Computed values

Crystal	System	Theory	min. N-Cu interatomic distance, d_min [angstrom]	net atomic charge of the N solute from Bader analysis [e]	Δδn (normal expansion, relative to clean GB) [angstrom]
N-decorated Σ5 (310)[001] symmetric tilt GB in face-centred cubic Cu	interstitial site, solute coverage 2.47 atoms/nm²	r2SCAN	1.93	-1.25	0.16